{"formula": "C12H8AuN5O3", "sg": "C2", "case": "+1.5% biaxial strain in the (001) plane, other dimensions held", "xc": "r2SCANh", "calculated electronic band gap [eV]": 2.26}